First-principles data

Calculations on Sc2Zr3Te6 [#162] with a calculation of the electrons' pair interaction (RPA screening on LDA's bands, with Morel-Anderson retardation) yield a Coulomb repulsion μ* for phonons of 25 meV of 0.11.
With a calculation of the electrons' pair interaction (RPA screening on LDA's bands, with Morel-Anderson retardation), we obtain for YTc4Si2 [Cmmm] a Coulomb repulsion μ* for phonons of 25 meV of 0.13.
With a calculation of the electrons' pair interaction (RPA screening on LDA's bands, with Morel-Anderson retardation), we obtain for CaYIr4 [#216] a Coulomb repulsion μ* for phonons of 25 meV of 0.18.